Simulation summary

Crystal; Space group; Case; Functional; Remark; Ionization energy [eV]; observed
Ba2SnO4; -; (001) film, about 13 Å thick; HSE06; -; 4.76; -
GaRbF4; -; (100)-oriented film, approximately 7 Å thick, indexed in the ordered unit cell, with Br on the outermost F sites; GGA-PBE; -; 6.99; -
ordered GeS0.25Se0.75; -; 2D sheet; GGA-PBEsol; -; 4.31; -
MoS2; -; 2D sheet, +1.5% in-plane biaxial strain; LDA; -; 6.15; -
ordered CdSe0.5Te0.5(11-20) surface; P3m1; slab thickness = 6.8 Å; LDA; -; 5.70; -
BiAl3AsSb(11-20) surface; P3m1; slab thickness = 4.3 Å; HSE06; -; 5.54; -
PtRb2I6(111) surface; Fm-3m; slab thickness = 12.9 Å; LDA; -; 5.51; -
ordered Mg0.5Zn0.5O(11-20) surface; P3m1; slab thickness = 4.9 Å; GGA-PBEsol; -; 5.74; -
AlIn2P2Sb(11-20) surface; P-3m1; slab thickness = 3.8 Å; r²SCAN; -; 4.91; -
Re3S4Cl; P-1; 2D sheet, 2 monolayers; PBE+D3(BJ); -; 6.68; -
BiTaTe4; Pmn21; (100) surface, 5.8 Å film; GGA-PBEsol; -; 4.78; -
antifluorite Li2O(111) surface; -; slab thickness = 5.3 Å; HSE06@PBE; -; 5.22; -
wurtzite CdSe(10-10) surface; -; slab thickness = 14.8 Å; LAK; -; 5.92; CdSe (wurtzite, P63mc): ionisation energy 6.62 eV (photothreshold)
CsCl-type CsI; Pm-3m; (110) surface, 19.1 Å film; GGA-PBEsol; -; 4.97; CsI (Pm-3m): ionisation energy 6.45 eV (photoelectric threshold)
ordered Ga0.5Al0.5P0.5Sb0.5(11-20) surface; R3m; slab thickness = 8.2 Å; revPBE+D3(BJ); -; 5.01; -
BeZnO2; P3m1; (11-20) surface, 7.4 Å film; optB86b-vdW; -; 6.21; -
Hf3SeS5; -; 2D sheet; GGA-PBEsol; -; 6.77; -
TiSi3C4(11-20) surface; P3m1; slab thickness = 6.3 Å; GGA-PBEsol; -; 4.98; -
ordered Sn0.5Ge0.5SSe; Pm; 2D sheet, 2 monolayers; r2SCAN+rVV10; doubtful; 5.96; -
Si3GeC4; -; sheet; GGA-PBE; -; 4.99; -
HgCd2STe2(010) surface; Imm2; slab thickness = 6.7 Å; r²SCAN; -; 5.40; -
2H-AlN(10-10) surface; -; slab thickness = 8.1 Å; GGA-PBEsol; -; 5.72; AlN (P63mc): ionisation energy 9.5 eV (air-exposed epitaxial film, unchanged after sputter and anneal, synchrotron ARUPS)
β-GaN(110) surface; -; slab thickness = 8.0 Å; GGA-PBEsol; -; 5.80; "GaN (P63mc): ionisation energy 7.5 eV (p-type; sum of electron affinity and band gap)"
ordered Sn0.5Ge0.5Se; Pmc21; 2D sheet, 3 monolayers; rev-vdW-DF2; doubtful; 3.96; -
ordered AlTe0.5Se0.5; -; 2D sheet; GGA-PBE; doubtful; 5.31; -
PbSbAsO6(11-20) surface; P312; slab thickness = 10.4 Å; HSE06@PBE; -; 8.26; -
SnO2(0001) surface; P3121; slab thickness = 12.5 Å; HSE06@PBE; -; 8.67; SnO2 (P42/mnm): ionisation energy 8.6 eV
Al2ZnP2I2; -; 2D sheet; LAK; doubtful; 5.19; -
WMoSSe3; Pmn21; sheet, 2 layers; r2SCAN+D3(BJ); doubtful; 4.97; -
ZrO2; P42/nmc; (100) surface, 7.2 Å film; GGA-PBE; -; 6.10; -
epsilon-InSe; P-6m2; sheet, 1 layer; r²SCAN; -; 6.30; -
Sb4SeSTe4; Pm; sheet, 1 layer; LDA; doubtful; 5.24; -